Simulation summary

formula & symmetry & functional & theoretical band gap [eV] \\
\hline
Lu$_{2}$Te$_{3}$ & Fddd & HSEsol & 1.01 \\